Calculated properties

DFT (PBEsol) predicts that ZnSiCS in R3m, #160 has an E_f of -0.2 eV per atom.
DFT (PBEsol) gives Mg3Se2S in Cmc21 an E_f of -1.3 eV per atom.